Computed values

Neutral antisite Bi on the Nb sublattice in orthorhombic NbBi$_3$O$_7$ (C222$_1$, #20) (44-atom cell, from the pure elements) was studied in GGA-PBEsol, where its formation energy E$_f$ equals 6.9 eV.
Within GGA-PBEsol, neutral antisite Hf on the Na sublattice (site 1 of 2) in monoclinic Na$_2$GeHfSe$_4$ (P2/m, #10) (32-atom cell, from the pure elements) is found to have a formation energy E$_f$ of 1.2 eV.
Within GGA-PBEsol, a neutral Hf vacancy in rhombohedral SnHfS$_2$ (R-3m, #166) (36-atom cell, from the pure elements) is found to have a formation energy E$_f$ of 3.8 eV.
Within MACE-MPA-0 (machine-learned potential), a neutral W vacancy (site 2 of 3) in hexagonal W$_5$VN$_6$ (P-6m2, #187) (48-atom cell, from the pure elements) is found to have a formation energy E$_f$ of -0.4 eV.
A neutral Al-on-In antisite (site 3 of 5) in In5Al3As4Sb4 (R3m) (64-atom cell, from the pure elements) was studied in HSE (remark: doubtful: it includes the strain energy of another functional's geometry), where its formation energy E$_f$ equals -0.2 eV.
A neutral S vacancy (site 5 of 5) in HfTi4S10 (P-3m1) (45-atom cell, from the pure elements) was studied in rev-vdW-DF2 (remark: doubtful: it includes the strain energy of another functional's geometry), where its formation energy E$_f$ equals 4.0 eV.
Within GGA-PBEsol, neutral antisite W on the Ti sublattice in tetragonal CuWTi$_2$ (P4/mmm, #123) (32-atom cell, from the pure elements) is found to have a formation energy E$_f$ of 0.5 eV.
A neutral In vacancy (next to 4 S) in tetragonal In$_5$AgS$_4$Se$_4$ (P-42m, #111) (28-atom cell, from the pure elements) was studied in PET-OMat-S (machine-learned potential), where its formation energy E$_f$ equals 3.7 eV.
Neutral antisite In on the Mg sublattice in hexagonal InMg$_3$ (P6$_3$/mmc, #194) (24-atom cell, In-rich) was studied in r²SCAN, where its formation energy E$_f$ equals -0.1 eV.
Within r²SCAN, a neutral B interstitial defect in rhombohedral Ga$_{40}$Mo$_8$Ge (R-3, #148) (49-atom cell, from the pure elements) is found to have a formation energy E$_f$ of 0.9 eV.
Within PET-OMat-S (machine-learned potential), a neutral Al vacancy (next to 2 As and 2 Sb) in Al4As3Sb (I212121) (32-atom cell, from the pure elements) is found to have a formation energy E$_f$ of 2.9 eV.
Within GGA-PBEsol, a neutral Al-on-Y antisite (next to 5 Ag, 3 Al and 6 Y) in Y3Ag2Al (P-3m1) (36-atom cell, from the pure elements) is found to have a formation energy E$_f$ of 0.6 eV.